MgTiF6 [Fm-3m], In substituting for Mg, 1 in 4 by v2-sregTM -> total magnetization of the cell 1 Bohr magnetons, highest spin moment of any atom 0.303 Bohr magnetons
Zr3NO [R-3], neutral Vac(N), relative to the pure elements, supercell of 30 atoms by DFT (LDA) (remark: doubtful: it includes the strain energy of another functional's geometry) -> E_form 4.42 eV
Pt2NiSi4 [R-3m], (11-20) surface, 9.4 Å film by DFT-r2SCAN -> surface formation energy 1.38 J/m2
Ti4Mg2CN [P-3m1] by DFT-PBEsol (remark: without LO-TO splitting) -> highest Γ-point phonon frequency 659 cm^-1
ReRa2AgS6 [Fm-3m] by DFT-r2SCAN -> ρ_calc 6.444 g/cm3, average nearest-neighbor distance 2.609 Å, unit-cell edge length a 9.890 Å, mean S NN distance 2.358 Å
Zr2HfBa2O8 [C2/m] by DFT-r2SCAN -> ρ_calc 5.905 g/cm3, average nearest-neighbor distance 2.153 Å, unit-cell edge length a 12.54 Å, unit cell dimension b 6.635 Å, cell parameter along the c axis 5.513 Å, β angle of the conventional unit cell 110.5 degrees
ordered Hf0.2Zr0.8C [I4/mmm] by DFT-HSE06 (remark: doubtful: it includes the strain energy of another functional's geometry) -> enthalpy of formation -1.02 eV per atom
Hf2GeSb [R3m] by HSE12 -> DOS near EF (about ±0.4 eV) 0.375 states/eV per atom
Cd3BeMg2Te6 [P3m1] by WC -> enthalpy of formation -0.48 eV per atom
FeSn2 [I4/mcm] by PBEsol+DMFT (remark: not the ground state) -> largest local d moment surviving at long times in the paramagnet 1.456 Bohr magnetons, max. d-shell μ_inst 2.152 Bohr magnetons
YLuO4 [Cm], (010) slab, thickness t = 3.6 Å by DFT-HSE06 -> computed lowest direct band-gap energy E_dir 4.104 eV
Al4SrO7 [C2/c], Mo(Sr), substituted fraction x = 1/4 by DFT-HSE06 -> computed maximum gap around the Fermi energy 3.398 eV, computed HOMO-LUMO gap 3.398 eV, total magnetization of the cell 4 Bohr magnetons, highest spin moment of any atom 2.631 Bohr magnetons [expt.: Al4SrO7 (C2/c): optical gap 5.11 eV (powder, doped with 15% Dy3+, combustion synthesis, UV absorption)]
Cs4O5At [I4], N substituting for O (site 2 of 2), 1 in 15 by r²SCAN+D3(BJ)-ATM (remark: doubtful: the cell isn't fully relaxed) -> DOS near EF (about ±0.4 eV) 0.243 states/eV per atom
In4PAs3 [Pm], Se substituting for P, 1 in 4 by r²SCAN+rVV10 (remark: doubtful: it includes the strain energy of another functional's geometry) -> substitution energy E_sub -0.03 eV
Ir2SrSi2 [Fmmm] by DFT-r2SCAN -> unit-cell edge length a 5.846 Å, unit cell dimension b 5.847 Å, cell parameter along the c axis 10.47 Å, ρ_calc 9.808 g/cm3, average nearest-neighbor distance 2.568 Å, Sr–neighbour distance averaged over the 16 closest atoms 3.287 Å
YBa2S3, (010)-oriented film, slab thickness of about 13 Å, indexed in the ordered cell, S atoms nearest the surface replaced with Se by DFT-PBEsol -> work function φ 2.87 eV
NiSeS5F2 [P1] by rev-vdW-DF2 -> cell volume per atom 19.2 Å^3/atom
As8Se3 [R-3m], Br(Se) (6-fold site), substituted fraction x = 1/12 by rev-vdW-DF2 -> DOS near EF (about ±0.4 eV) 0.238 states/eV per atom
Ta4GaGeC2 [P-6m2], (11-20) surface, 7.9 Å film by DFT-HSE06 -> work function φ 4.07 eV
MgZr3Co2 [P4/mmm] by PET-OMat-S (machine-learned potential) -> enthalpy of formation -0.16 eV per atom
RuIr3 [R-3m] by DFT (LDA) -> computed band-gap energy 0.00 eV
GaSc3O [P6_3/mmc] by r²SCAN+SOC -> DOS near EF (about ±0.4 eV) 0.772 states/eV per atom
Ag7Pd2Ca3 [C2/m], neutral Vac(Pd), relative to the pure elements, supercell of 36 atoms by DFT-PBEsol -> E_form 1.06 eV
ordered Cd0.6Hg0.4S0.6Se0.4 [C2], (100) slab, thickness t = 4.7 Å by DFT (LDA) (remark: doubtful: it includes the strain energy of another functional's geometry) -> surface formation energy 0.57 J/m2
GaReSi [P4/nmm] by PET-OMat-S (machine-learned potential) -> enthalpy of formation -0.29 eV per atom
Ni2SeTe2 [P-1], (001) slab, thickness t = 9.9 Å by BLYP -> DOS near EF (about ±0.2 eV) 0.694 states/eV per atom
Zn2Hf3 [P4/mmm], (101) slab, thickness t = 9.5 Å by DFT-PBEsol -> DOS near EF (about ±0.2 eV) 0.893 states/eV per atom
VZrHfN3 [Imm2] by PBEsol+DMFT -> largest local d moment surviving at long times in the paramagnet 2.019 Bohr magnetons, max. d-shell μ_inst 2.458 Bohr magnetons
BiHgBaNa [F-43m], (110) slab, thickness t = 5.7 Å by DFT-PBEsol -> EA 2.50 eV
InCsF3 [R-3] by N12 (remark: doubtful) -> electron band mass 0.74 m_e
AgAl [Pm-3m] by DFT-r2SCAN -> unit-cell edge length a 3.201 Å, ρ_calc 6.825 g/cm3, average nearest-neighbor distance 2.772 Å, Ag–neighbour distance averaged over the 8 closest atoms 2.772 Å
Hf2TiNbSi8 [Pm], neutral Hf-on-Si antisite (site 1 of 8), 24-atom cell by DFT-HSE06 -> DOS near EF (about ±0.4 eV) 0.302 states/eV per atom